At the hybrid DFT (HSE06) level, a (100)-oriented surface of Sn2CdBeAs4 [I-4] (11.6 Å thick layer) shows an ionisation energy of 5.04 eV.
At the HSE12 level, a neutral Bi vacancy (5-fold site) in a sheet of Bi2Te3 (30-atom cell) shows an ionisation energy of 5.14 eV.
According to vdW-DF-cx, AgLiTl2Br2Cl2 [Pmm2] has a formation energy from the elements of -1.07 eV per atom.
At the DFT-PBEsol level, platinum incorporated on the nickel sublattice (PtNi) in NiMg5 [P-62m] (1-in-6 replacement) shows an energy of substitution of -1.96 eV.